DFT results

crystal; symmetry; system; lab value; theory; result
TiTaVB6; P6mm, no. 183; -; -; PBE; "theoretical density 7.45 g cm⁻³; decomposition energy ΔE_d (compound minus competing phases) 11 meV/atom; cohesive energy (E_coh) 7.09 eV/atom; DOS at E_F 0.28 per eV per atom"
CeTaO4; Cmc21; -; -; PBE; "theoretical density 7.67 g cm⁻³; decomposition energy ΔE_d (compound minus competing phases) 18 meV/atom; cohesive energy (E_coh) 7.31 eV/atom; DOS at E_F 0.40 per eV per atom"
GdCoSi2; Cmcm, no. 63; -; -; r2SCAN; "theoretical density 6.92 g cm⁻³; decomposition energy ΔE_d (compound minus competing phases) -10 meV/atom; cohesive energy (E_coh) 5.24 eV/atom; DOS at E_F 0.41 per eV per atom"
LiVF3; Cmc21, no. 36; -; -; r2SCAN+U; theoretical density 3.33 g cm⁻³
TiGeO4; Cmmm, no. 65; -; -; r2SCAN; "theoretical density 5.17 g cm⁻³; cohesive energy (E_coh) 5.88 eV/atom"
CaCO3; P213, no. 198; -; "CaCO3 (R-3c): cohesive energy 2849.3 kJ/mol (298 K, standard enthalpy of atomisation); CaCO3 (calcite, R-3c): density 2.71 g/cm³ (at STP)"; PBE; "theoretical density 2.58 g cm⁻³; decomposition energy ΔE_d (compound minus competing phases) 55 meV/atom; cohesive energy (E_coh) 6.05 eV/atom"
P2OSI6; P1, no. 1; -; -; optB86b-vdW; "theoretical density 3.83 g cm⁻³; decomposition energy ΔE_d (compound minus competing phases) 108 meV/atom"
Ba2BiAs2; Fmmm, no. 69; -; -; PBE; "theoretical density 6.07 g cm⁻³; decomposition energy ΔE_d (compound minus competing phases) 107 meV/atom; cohesive energy (E_coh) 3.24 eV/atom; DOS at E_F 0.33 per eV per atom"
ZrOs2Si2; I4/mmm, no. 139; -; -; r2SCAN; "theoretical density 11.13 g cm⁻³; decomposition energy ΔE_d (compound minus competing phases) 39 meV/atom; cohesive energy (E_coh) 6.91 eV/atom; DOS at E_F 0.36 per eV per atom"
Cs2BaW2O8; R-3m, no. 166; -; -; r2SCAN; "theoretical density 5.75 g cm⁻³; decomposition energy ΔE_d (compound minus competing phases) 6 meV/atom; cohesive energy (E_coh) 5.84 eV/atom"
Mg6Pb2Si; Immm, no. 71; -; -; r2SCAN; "theoretical density 4.40 g cm⁻³; decomposition energy ΔE_d (compound minus competing phases) 13 meV/atom; cohesive energy (E_coh) 2.46 eV/atom"
LaRhSn; P-62m, no. 189; -; -; PBE; "theoretical density 8.56 g cm⁻³; decomposition energy ΔE_d (compound minus competing phases) -119 meV/atom; cohesive energy (E_coh) 5.25 eV/atom; DOS at E_F 0.88 per eV per atom"
KPtTl; Pnma, no. 62; -; -; r2SCAN; "theoretical density 9.30 g cm⁻³; cohesive energy (E_coh) 3.12 eV/atom; DOS at E_F 0.292 per eV per atom"
CsK3Se; P63/mmc, no. 194; -; -; PBE; "theoretical density 1.54 g cm⁻³; cohesive energy (E_coh) 1.73 eV/atom; DOS at E_F 0.44 per eV per atom"
BaCaThO4; Cmc21, no. 36; -; -; r2SCAN; "theoretical density 6.55 g cm⁻³; decomposition energy ΔE_d (compound minus competing phases) 99 meV/atom; cohesive energy (E_coh) 6.48 eV/atom"
HgFeF3; C2/m, no. 12; -; -; r2SCAN+U; "theoretical density 5.03 g cm⁻³; decomposition energy ΔE_d (compound minus competing phases) 413 meV/atom"
Hg2IBr3; R-3, no. 148; -; -; r2SCAN+rVV10; "theoretical density 5.96 g cm⁻³; decomposition energy ΔE_d (compound minus competing phases) 53 meV/atom; cohesive energy (E_coh) 1.67 eV/atom"
Hg2RhTaO6; C2; -; -; r2SCAN; "theoretical density 9.25 g cm⁻³; cohesive energy (E_coh) 4.49 eV/atom"
UBeAl; C2/m, no. 12; no spin; -; r2SCAN; "theoretical density 9.42 g cm⁻³; cohesive energy (E_coh) 4.27 eV/atom; DOS at E_F 1.131 per eV per atom"
CaRuGe; P4/nmm; -; -; PBEsol; "theoretical density 5.86 g cm⁻³; DOS at E_F 0.39 per eV per atom"
EuSe2; Fddd, no. 70; -; -; r2SCAN+rVV10; "theoretical density 6.42 g cm⁻³; cohesive energy (E_coh) 4.22 eV/atom; DOS at E_F 1.14 per eV per atom"
CuAs2O3Cl; P6mm, no. 183; -; -; r2SCAN+rVV10; "theoretical density 4.52 g cm⁻³; cohesive energy (E_coh) 3.89 eV/atom"
(H3O)BeAsO4; P1, no. 1; -; -; r2SCAN; "theoretical density 2.92 g cm⁻³; decomposition energy ΔE_d (compound minus competing phases) 41 meV/atom; cohesive energy (E_coh) 4.28 eV/atom"
Mn3GeO5; P-31m, no. 162; -; -; r2SCAN+U; theoretical density 4.05 g cm⁻³